DFT results

compound; space group; case; method; remark; result
Cd2Hg3S3Se2; #44; ε_biax = +2.4% in the (001) plane; DFT-r2SCAN; -; lowest optical phonon frequency at Γ (imaginary shown as negative) 21.45 cm^-1
SrNi2Si2; #139; biaxially strained by -3.6% in the (001) plane, cell otherwise fixed; DFT-PBEsol; -; lowest optical phonon frequency at Γ (imaginary shown as negative) 156.5 cm^-1
LiSbTe2; #166; -; DFT-PBEsol; -; lowest optical phonon frequency at Γ (imaginary shown as negative) 65.36 cm^-1
MgLaCuP2; #156; -; DFT-PBEsol; -; "lowest optical phonon frequency at Γ (imaginary shown as negative) 104.1 cm^-1; isotropic average of the lattice thermal conductivity tensor at 300 K 2.517 W/(m K); 300 K lattice thermal conductivity (LTC) transverse to the c axis 3.071 W/(m K); phonon thermal conductivity along the c-axis at 300 K 1.410 W/(m K); average κ_L at 300 K (isotopically pure) 2.539 W/(m K)"
Zn3CdSn8; #221; -; HISS; doubtful: differences from other cells or methods may come from unequal k-meshes, smearings or other settings; lowest optical phonon frequency at Γ (imaginary shown as negative) 42.22 cm^-1
Ca2MgN2; C2/m; -1% biaxial strain in the (001) plane; MACE-MPA-0 (machine-learned potential); -; lowest optical phonon frequency at Γ (imaginary shown as negative) 139.7 cm^-1
zinc telluride; #181; biaxially strained by +2.4% in the (11-20) plane, cell otherwise fixed; BEEF-vdW; -; lowest optical phonon frequency at Γ (imaginary shown as negative) -34.32 cm^-1
ZrNi2Ag3; #191; -; DFT-r2SCAN; -; lowest optical phonon frequency at Γ (imaginary shown as negative) -73.86 cm^-1
InGaBi2; #156; -; DFT-r2SCAN; "metallic, and in good metals electrons carry most of the heat; the lattice part leaves out scattering by electrons, so may be too high"; "lowest optical phonon frequency at Γ (imaginary shown as negative) 22.68 cm^-1; phonon thermal conductivity along the c-axis at 300 K 4.680 W/(m K)"
AuCuCl6; #148; -; rev-vdW-DF2; -; lowest optical phonon frequency at Γ (imaginary shown as negative) 67.76 cm^-1
CaCuGa2Si; Imm2; -; PET-OMat-S (machine-learned potential); -; lowest optical phonon frequency at Γ (imaginary shown as negative) 53.12 cm^-1
rutile vanadium(IV) oxide; -; under an applied pressure of 10 GPa; DFT-HSE06; -; lowest optical phonon frequency at Γ (imaginary shown as negative) -173.2 cm^-1